Computed values

LDA gives K3SH [Pm-3m] a ΔHf of -0.88 eV/atom.

AFQMC predicts that tetragonal InAsS4 [I-4] has a cohesion energy of 3.274 eV/atom.

r2SCAN+D3(BJ) predicts that InGa3N3As [P3m1] has a calculated band gap of 0.00 eV.

r2SCAN predicts that orthorhombic Ni4CoFeTa2 [Cmmm] has an electronic density of states near the Fermi level (within about 0.4 eV) of 0.603 states/eV per atom, an electron spin polarization in an energy window around EF of -48.73 %, a highest Γ-point phonon frequency of the simulation cell of 273.0 cm^-1 and a largest local magnetic moment (spin contribution) of 2.171 Bohr magnetons.

r2SCAN+D3(BJ)-ATM predicts that tetragonal AgNa2PO4 [I-42m] (remark: doubtful: it includes the strain energy of another functional's geometry) has a ΔHf of -1.99 eV/atom.

PBEsol predicts that tetragonal Ca2SrBaSb2O [I4mm] (-3.6% biaxial strain in the (001) plane) (remark: without LO-TO splitting) has a highest-frequency Γ mode without LO–TO splitting of 331 cm^-1.

PBEsol predicts that tetragonal CuPdCs2Cl6 [I4/mmm] has a volume per atom of 24.0 Å^3/atom.

AM05 gives cubic Sn4Cr [Im-3m] (on the lattice of CrAl4) a calculated band gap of 0.00 eV.

HISS gives Au3LiZn2 [P4/mmm] an electronic density of states near the Fermi level (within about 0.4 eV) of 0.217 states/eV per atom.

PBEsol gives Cs4RbCuO2Te [P4/mmm] a GH of 7.40 GPa, a VRH Young's modulus of 19.79 GPa, a C11 of 35.78 GPa, a C12 of 9.19 GPa and a C13 of 13.78 GPa.

r2SCAN+D3(BJ) gives monoclinic GaIn3Te10 [Cm] an average electron effective mass of 0.26 m_0.

DD-RSH-CAM gives monoclinic Cd2Pb2SSe3 [Pm] (+3.6% shear strain between [001] and [010]) a calculated band gap of 0.90 eV.